{"formula": "underdense amorphous InGaZnO4 of density 5.53 g/cm³", "case": "O atom (bonded to 1 In, 1 Ga and 1 Zn; 2.75 Å from the defect) at an O vacancy holding two H (charge 0; as two H on metals; the missing O was bonded to 1 Ga and 2 Zn; nearest metals Zn at 1.7 Å, Ga at 2.2 Å, Zn at 2.6 Å, Zn at 3.3 Å and Ga at 3.7 Å)", "xc": "DFT-r2SCAN", "remark": "such values missed their lab check; a learned potential made the glass; includes a lasting rearrangement of the glass", "oxygen-17 quadrupolar coupling C_Q [MHz]": 4.07, "EFG asymmetry parameter η": 0.32}